[r2SCAN+rVV10] (Y,Ti):Hf₀.₅Zr₀.₅O₂, tetragonal P42/nmc, 12.5% Y plus 6.25% Ti cation-site substitution with compensating vacancies on 3.12% of O sites, stress-free, one quasi-random Hf13Zr13Y4Ti2O62 cell (remark: the tetragonal cell is distorted, and is tetragonal only on average): volume per cation site = 33.67 Å³
[r2SCAN+rVV10] polar orthorhombic (Pca21) Hf₀.₅Zr₀.₅O₂ with Ti on 6.25% of the cation sites, stress-free, one quasi-random Hf15Zr15Ti2O64 cell: volume per cation site = 33.21 Å³, mean polar displacement of the anions from their fluorite sites = 0.283 Å
[r2SCAN+rVV10] tetragonal (P42/nmc) ZrO₂:Mg with Mg at a cation-site fraction of 3.12% and compensating V_O at an O-site fraction of 1.56%, clamped to the polar phase's (001) plane at -3% biaxial strain, in its own lowest orientation, one quasi-random Zr31MgO63 cell: volume per cation site = 32.72 Å³, mean in-plane stress (positive if tensile) = -8.6 GPa
[r2SCAN+rVV10] Mg and Si co-doped wurtzite Al₀.₇₅Sc₀.₂₅N (8.33% and 8.33% of cation sites, respectively), stress-free, one quasi-random Al28Sc12Si4Mg4N48 cell: volume per cation site = 22.53 Å³, c/a ratio = 1.544, mean internal parameter u = 0.3927
[r2SCAN+rVV10] non-polar orthorhombic (Pbcn) HfO2 with Gd on 3.12% of the cation sites and F on 1.56% of the anion sites, stress-free, one quasi-random Hf31GdO63F cell: volume per cation site = 36.65 Å³
[r2SCAN+rVV10] wurtzite-phase AlN in which 4.17% vacancies on the cation sublattice are compensated by 4.17% vacancies on the nitrogen sublattice, stress-free, Al46N46 cell, uniform polarization reversal through the layered hexagonal structure: volume per cation site (at the transition state) = 19.70 Å³, c/a ratio (at the transition state) = 1.300, theoretical band gap (at the transition state) = 1.9 eV
[r2SCAN+rVV10] Zr-doped wurtzite AlN with Zr on 6.25% of cation sites and charge-compensating vacancies on 2.08% of cation sites, (0001) film at 0% biaxial strain, one quasi-random Al44Zr3N48 cell: volume per cation site = 21.28 Å³, c/a ratio = 1.574, mean internal parameter u = 0.3876, mean in-plane stress (positive if tensile) = 0.0 GPa
[r2SCAN+rVV10] Gd:Hf₀.₅Zr₀.₅O₂ in the antipolar Pbca phase, 6.25 cation% Gd, with compensating V_O on 1.56% of O sites, clamped to the polar phase's (111) plane at -2% biaxial strain, in its own lowest orientation, one quasi-random Hf15Zr15Gd2O63 cell: volume per cation site = 32.97 Å³, mean in-plane stress (positive if tensile) = -8.1 GPa